Simulation summary

RuAl (Pm-3m); PBEsol + defect scattering theory (remark: not checked against measurements); residual resistivity per at.% of excess Ru (dilute limit, with Ru on Al's site as the compensating defect): 6.25 μΩ cm; residual resistivity per at.% of excess Al (dilute limit, with Al on Ru's site as the compensating defect): 7.18 μΩ cm
dangling bond on a silicon atom with two nitrogen and one oxygen nearest neighbors, in the vicinity of the Si$_4$O$_5$N$_2$/Si(001) interface, 1.9 Å into the amorphous Si4O5N2 from interface 1, total charge 0, reaction: Si-H + NH3 → Si-NH2 + H2; HISS (remark: one path at one site in one model; an end point may not be fully relaxed; the path dips below its start; not checked against measurements); reaction energy (final less initial state): -0.14 eV
amorphous Ga-Zn oxide (Ga:Zn = 1:1), O atom (bonded to 2 Ga and 1 Zn at 1.86 to 1.96 Å), defect-free, quenched sample 2; LAK on r²SCAN geometries (remark: such values missed their lab check; a learned potential made the glass); quadrupole coupling C_Q of ¹⁷O: 4.59 MHz
InP (F$\bar{4}$3m), APB on (110), after sliding sideways from the ideal structure, under 3% tensile strain along the plane's normal, counting the work against that constant stress, repeated every 30 Å; HSE06 on r²SCAN geometries (remark: not checked against measurements); calculated band gap narrowing: 0.354 eV; valence band edge relative to the perfect crystal's: 0.330 eV; conduction band edge relative to the perfect crystal's: -0.025 eV; calculated band gap without the fault: 1.090 eV
dangling bond of Si3≡Si• type near the Si(001)/Al$_2$O$_3$ interface, 0.6 Å into the Si from interface 2, the lower (001) face of Si against Al2O3; HISS (remark: one site in one model; shallow levels aren't counted); stable charge with the Fermi level at the VBM of Si: 1 e; stable charge with the Fermi level at the CBM of Si: -1 e
am-HfO$_2$ with a surface OH concentration of 6.7 per nm², O atom (bonded to C, and to Hf of the surface) of intact adsorbed benzaldehyde, coverage 0.84 per nm²; r²SCAN ΔSCF on r²SCAN+rVV10 geometries (remark: not checked against measurements; one small patch, and a learned potential made the glass); core-level O 1s binding-energy shift (relative to O bonded to C in gaseous benzaldehyde): -0.29 eV; initial-state part of the O 1s shift (relative to O bonded to C in gaseous benzaldehyde): 1.07 eV; final-state (screening) part of the O 1s shift (relative to O bonded to C in gaseous benzaldehyde): -1.36 eV
amorphous SiO$_2$ surface model (OH coverage = 4.1 nm⁻²), band of the Si-O stretch of OH bonded to Si (mixed with the motion of the slab's own bonds; the lower in wavenumber of 2 such; one mode per cell) at the reacting site before the step O-H* + SiPh(OMe)3 → O-SiPh(OMe)2* + MeOH, 1.5 nm² cell; rev-vdW-DF2 (remark: not checked against measurements; one small patch, and a learned potential made the glass; less sure, as it couples to atoms that were held); infrared intensity (per cell, field normal to the surface): 1.5 km/mol
NaCl-type Al$_{0.67}$Sc$_{0.33}$N with Ge on 6.25% of cation sites, compensated by 2.08% cation-site vacancies, stress-free, one quasi-random Al28Sc16Ge3N48 cell; HSE06 on r²SCAN+rVV10 geometries (remark: the same calculation in r2SCAN+rVV10 missed its lab check); energy relative to the wurtzite phase: 133.7 meV per formula unit